ωB97M(2) with measured sublimation enthalpies gives the reaction MoO2(acac)2(g) + 4 HCHO(g) → Mo(s) + 2 C2H2(g) + 10 CO(g) + 9 H2(g) (acac: acetylacetonate) (remark: the same calculation in ωB97M-V missed its lab check) a ΔrH(298 K) of 11.13 eV. CCSD(T) with measured sublimation enthalpies predicts that the reaction Ru(PhEt)(chd)(g) → Ru(s) + 5/6 cyclo[C(CHCH2)CHCHCHCHCH](g) + C6H6(g) + 4/3 CH4(g) (PhEt: ethylbenzene, chd: 1,3-cyclohexadiene) has a ΔrH(298 K) of -0.79 eV. ωB97M(2) with measured sublimation enthalpies predicts that the reaction Rh(EtCp)(CO)2(g) → Rh(s) + 19/20 cyclo[C(CHCH3)CHCHCHCH](g) + 2 CO(g) + 7/20 CH4(g) (remark: the same calculation in ωB97M-V missed its lab check) has a ΔrH(298 K) of 1.82 eV. ωB97M-V with measured sublimation enthalpies and rev-vdW-DF2's formation energy of the solid predicts that the reaction 3/2 [RhCl(PF3)2]2(g) + 11/4 Si2H6(g) → Rh3Si4(s) + 6 PF3(g) + 3/2 SiCl2(g) + 33/4 H2(g) (remark: this method missed its lab check) has a ΔrH(298 K) of -4.49 eV. ωB97M-V with measured sublimation enthalpies and rev-vdW-DF2's formation energy of the solid gives the reaction Ru(chd)(CO)3(g) + SiH3CH3(g) → RuSi(s) + chd(g) + 1/6 C6H6(g) + 3 CO(g) + 5/2 H2(g) (chd: 1,3-cyclohexadiene) (remark: this method missed its lab check) a ΔrH(298 K) of 0.71 eV. CCSD(T) with measured sublimation enthalpies and rev-vdW-DF2's formation energy of the solid gives the reaction Mo(N(CH3)2)4(g) + 6 SiH2Cl2(g) → MoSi2(s) + 4 SiHCl3(g) + 4 CH3NCH2(g) + 6 H2(g) a ΔrH(298 K) of -0.17 eV. CCSD(T) with measured sublimation enthalpies and rev-vdW-DF2's formation energy of the solid gives the reaction 3 Al(CH3CH(CH2)CH3)3(g) + 4 Ti(CH3)Cl3(g) → Al3Ti(s) + 3 TiCl4(g) + 5/2 CH3CH(CH3)CH3(g) + 13/2 CH3C(CH2)CH3(g) + 4 CH4(g) a ΔrH(298 K) of -1.33 eV. ωB97M(2) with measured sublimation enthalpies gives the reaction Ir(EtCp)(cod)(g) + 9/2 CH3CH(CH3)OH(g) → Ir(s) + 9/2 CH3C(CH3)O(g) + 15/2 C2H4(g) (cod: 1,5-cyclooctadiene) (remark: the same calculation in ωB97M-V missed its lab check) a ΔrH(298 K) of 6.18 eV. CCSD(T) with measured sublimation enthalpies and rev-vdW-DF2's formation energy of the solid predicts that the reaction Rh(CH2CHCH2)3(g) + Al(CH3)3(g) + 7/3 H2(g) → RhAl(s) + 29/9 CH3CHCH2(g) + 7/3 CH4(g) has a ΔrH(298 K) of -5.28 eV. CCSD(T) with measured sublimation enthalpies and rev-vdW-DF2's formation energy of the solid predicts that the reaction Ir(CH2CHCH2)3(g) + AlH(CH3)2(g) → IrAl(s) + 11/2 C2H4(g) has a ΔrH(298 K) of -1.32 eV. ωB97M(2) with measured sublimation enthalpies and rev-vdW-DF2's formation energy of the solid gives the reaction Ni(iPr-dad)2(g) + 25/2 AlH(CH3)2(g) → NiAl(s) + 23/2 AlH2(CH3)(g) + 17/2 CH3CCH(g) + 4 HCN(g) + 12 H2(g) (iPr-dad: 1,4-diisopropyl-1,4-diazabutadiene) (remark: the same calculation in ωB97M-V missed its lab check) a ΔrH(298 K) of 28.70 eV. ωB97M(2) with measured sublimation enthalpies and rev-vdW-DF2's formation energy of the solid gives the reaction TaI5(g) + 7/3 [AlI3]2(g) + 7 H2(g) → Al3Ta(s) + 5/3 AlI3(g) + 14 HI(g) (remark: the same calculation in ωB97M-V missed its lab check) a ΔrH(298 K) of 13.18 eV. CCSD(T) with measured sublimation enthalpies and rev-vdW-DF2's formation energy of the solid gives the reaction NbCl5(gas) + 13/4 SiH2Cl2(gas) ⟶ NbSi2(solid) + 5/4 SiCl4(gas) + 13/2 HCl(gas) a ΔrH(298 K) of 1.41 eV. CCSD(T) with measured sublimation enthalpies and rev-vdW-DF2's formation energy of the solid gives the reaction PtCl2(CO)2(g) + 2/3 Si3H8(g) → PtSi(s) + SiCl2(g) + 2 CO(g) + 8/3 H2(g) a ΔrH(298 K) of -1.59 eV. ωB97M-V with measured sublimation enthalpies and rev-vdW-DF2's formation energy of the solid predicts that the reaction 1/2 [Cu(iPr-amd)]2(g) + 3 AlH3(N(CH3)3)(g) → CuAl2(s) + AlH2(iPr-amd)(g) + 3 N(CH3)3(g) + 7/2 H2(g) (iPr-amd: N,N'-diisopropylacetamidinate) (remark: this method missed its lab check) has a ΔrH(298 K) of -1.24 eV. CCSD(T) with measured sublimation enthalpies and rev-vdW-DF2's formation energy of the solid predicts that the reaction 3 MoCl4(g) + 7/2 SiH2I2(g) → Mo3Si(s) + 5/2 SiCl2(g) + 7 HCl(g) + 7 I(g) has a ΔrH(298 K) of 8.82 eV.